1. Ir2Ru4MoW (Amm2, #38), neutral antisite Ru on the Ir sublattice, 32-atom supercell: r2SCAN+SOC density of states within about 0.4 eV of the Fermi level 0.711 states/eV per atom
2. Sn7SiGe8 (P1), neutral F interstitial, 32-atom cell, from the pure elements: SevenNet-l3i5 (machine-learned potential) defect formation energy -2.61 eV
3. Cr2Ta4C3 (P3m1, #156), W at the Ta position (site 4 of 4), site fraction 1/16: r2SCAN+SOC (remark: doubtful: it includes the strain energy of another functional's geometry) substitution energy 0.82 eV
4. HfFeRhIn (F-43m): DFT (r2SCAN) density of states within about 0.4 eV of the Fermi level 0.342 states/eV per atom